4H-CSi, started as P63mc by PBE+D3 (remark: doubtful: it includes the strain energy of another functional's geometry) -> ΔE (vs. R3m phase) -0.66 meV atom⁻¹